Nb2Ru3Ge2 in R3m
functional: r2SCAN
K_0: 224 GPa

ScCo in Pm-3m, cubic, (2 2 1) surface plane
functional: r2SCAN
surface formation energy: 2.06 J/m^2

IrAsSe in P2_13, cubic
functional: DD-r²SCANH with spin-orbit coupling
difference between the lowest direct and fundamental band gaps (E_dir − E_g) in DD-r2SCANH: 0.43 eV

Na2MgBr4 in I4/mmm, tetragonal
functional: r²SCAN+rVV10
mass per unit volume: 3.20 g cm⁻³
formation energy ΔE_cp relative to the most competing phases: 148 meV atom⁻¹
cohesive energy: 3.04 eV/atom

Mn3Fe in Immm, orthorhombic
functional: r2SCAN
area-weighted mean surface energy from the Wulff construction: 1.991 J/m^2
Wulff area fraction of the main facet family: 25 %
equilibrium morphology flatness: 1.04
elongation of the equilibrium crystal habit: 1.03
particle sphericity from the Wulff construction: 0.95
nanoparticle formation energy (size 5 nm): 0.244 eV/atom

ZnInGeAs3 in I-42d, tetragonal
functional: r²SCAN+rVV10
atomic volume: 24.1 A^3/atom

Ti4C3N in Pm-3m, cubic, interstitial chlorine atom (Cl_{i})
functional: r2SCAN
remark: with one C atom pushed out of its site, sensitive to the k-mesh, with the framework broken
E_b of one added Cl atom: -4.93 eV

NdH2Br in R-3m
functional: r²SCAN+rVV10
atomic volume: 17.4 A^3/atom

Sr2Nb5O9 in P4/mmm, tetragonal
functional: PBEsol
formation energy per atom: -2.64 eV/atom

ordered Mg0.5Cd0.5Te in P-4m2, tetragonal, (1 0 0) surface plane
functional: r2SCAN
r²SCAN adsorption energy E_ads of molecularly adsorbed CH4: -0.23 eV

clinopyroxene NaScGe2O6
functional: r2SCAN
formation energy per atom: -2.43 eV/atom

silver orthosilicate in P4_2/n, tetragonal, strontium substitutional on silver (Sr_{Ag})
functional: the study of a defect in HSE06 (with r²SCAN+rVV10's lattice and size correction)
HSE06 defect acceptor level above the VBM: 1.63 eV
deepest defect energy level above the VBM or below the CBM, whichever is closer (DFT-HSE06): 0.26 eV
E_C − E_D of the dopant (HSE06): 0.26 eV

CaAlGe2 in P-3m1, trigonal
functional: r2SCAN
atomic volume: 22.0 A^3/atom

La8Hf15Ir16Au in P-4m2
functional: r2SCAN
mass per unit volume: 13.16 g cm⁻³
formation energy ΔE_cp relative to the most competing phases: 47 meV atom⁻¹
cohesive energy: 6.99 eV/atom
Fermi-level density of states: 0.86 per eV per atom

La2Pd2O5 in P4_2/m, tetragonal, (1 0 0) surface plane
functional: r2SCAN
surface formation energy: 1.17 J/m^2

Ta3GaC in Cmcm, orthorhombic, temperature: 1600
functional: PET-MAD
spread in axial thermal expansivity (largest minus smallest) from 300 to 1600 K, by molecular dynamics with a foundation-model potential: 8.6 10⁻⁶/K